Formula  Symmetry  System  Method  Remark  Pressure derivative of the migration barrier, dE_m/dP [Å³]  Rate of change of the diffusion barrier with equibiaxial tensile strain in the (001) plane [meV/%]  Strain derivative of the migration barrier for uniaxial stress along [100] (tensile strain positive) [meV/%]
hafnium(IV) oxide  Pca21  interstitial nitrogen diffusion, path: the lowest for long-range travel along one line, charge -3  DFT (PBEsol)  depends on the cell's size; a rival form or path lies close; not checked against measurements  -1.8  118  56